compound	symmetry	theory	result
Ag<sub>2</sub>SiF<sub>6</sub>	C2/m	r²SCAN	per-axis rms displacement of Ag atoms from equilibrium at 0 K 0.052 Å; per-axis rms displacement of Si atoms from equilibrium at 0 K 0.049 Å; per-axis rms displacement of F atoms from equilibrium at 0 K 0.073 Å
AlGaMgTe<sub>3</sub>Se	P1	r2SCAN+rVV10	per-axis rms displacement of Mg atoms from equilibrium at 0 K 0.063 Å; per-axis rms displacement of Ga atoms from equilibrium at 0 K 0.046 Å; per-axis rms displacement of Al atoms from equilibrium at 0 K 0.055 Å; per-axis rms displacement of Te atoms from equilibrium at 0 K 0.042 Å; per-axis rms displacement of Se atoms from equilibrium at 0 K 0.046 Å
Cd3O2S	Cc	r²SCAN	per-axis rms displacement of Cd atoms from equilibrium at 0 K 0.045 Å; per-axis rms displacement of O atoms from equilibrium at 0 K 0.059 Å; per-axis rms displacement of S atoms from equilibrium at 0 K 0.055 Å
Ga<sub>2</sub>InSb<sub>3</sub>	Cc	r2SCAN+rVV10	per-axis rms displacement of In atoms from equilibrium at 0 K 0.043 Å; per-axis rms displacement of Ga atoms from equilibrium at 0 K 0.046 Å; per-axis rms displacement of Sb atoms from equilibrium at 0 K 0.039 Å
SrGeS<sub>2</sub>	Pm	r²SCAN	per-axis rms displacement of Sr atoms from equilibrium at 0 K 0.044 Å; per-axis rms displacement of Ge atoms from equilibrium at 0 K 0.047 Å; per-axis rms displacement of S atoms from equilibrium at 0 K 0.055 Å
MgPSeS<sub>2</sub>	C2/m	r2SCAN+rVV10	per-axis rms displacement of Mg atoms from equilibrium at 0 K 0.061 Å; per-axis rms displacement of P atoms from equilibrium at 0 K 0.046 Å; per-axis rms displacement of Se atoms from equilibrium at 0 K 0.044 Å; per-axis rms displacement of S atoms from equilibrium at 0 K 0.054 Å
CoCrSe2	Pmm2	r2SCAN+rVV10	per-axis rms displacement of Co atoms from equilibrium at 0 K 0.046 Å; per-axis rms displacement of Cr atoms from equilibrium at 0 K 0.045 Å; per-axis rms displacement of Se atoms from equilibrium at 0 K 0.044 Å
NaH<sub>6</sub>TeO<sub>6</sub>F	R3	r2SCAN+rVV10	per-axis rms displacement of Na atoms from equilibrium at 0 K 0.068 Å; per-axis rms displacement of H atoms from equilibrium at 0 K 0.127 Å; per-axis rms displacement of Te atoms from equilibrium at 0 K 0.034 Å; per-axis rms displacement of O atoms from equilibrium at 0 K 0.063 Å; per-axis rms displacement of F atoms from equilibrium at 0 K 0.068 Å